near-interface Si vacancy, SiO2 on the polar faces of 4H SiC, model no. 3, 3-C, 1-O bonded site 0.6 Å into 4H-SiC from interface 1, Si face (0001) against SiO2 / HSE06 (remark: one site in one model; the defect moves or rebonds away from this site; includes a wider rearrangement of the stack; its rebonding leaves an atom further out short of a bond; a broken-symmetry spin state; this method missed its lab check) / transition level above valence band of 4H-SiC (+2/+1): 1.34 eV / transition level below conduction band of 4H-SiC (+2/+1): 1.80 eV / transition level above valence band of amorphous SiO2 (+2/+1): 3.85 eV / transition level below conduction band of amorphous SiO2 (+2/+1): 3.62 eV / transition level above valence band of 4H-SiC (+1/0): 1.86 eV / transition level below conduction band of 4H-SiC (+1/0): 1.28 eV